Compound	Symmetry	System	Functional	Result
ordered Hf0.5Zr0.5Cl4	#2	superlattice period 2 + 2	r²SCAN+D3(BJ)	average distance from Hf to its 6 nearest neighbors 2.468 angstrom
HfZrTi2Si2Ge2	Pm	2 + 2 superlattice	r2SCAN	average distance from Hf to its 6 nearest neighbors 2.738 angstrom; average distance from Zr to its 6 nearest neighbors 2.755 angstrom
ordered Hf0.5Zr0.5N	#12	-	PBE	average distance from Hf to its 6 nearest neighbors 2.269 angstrom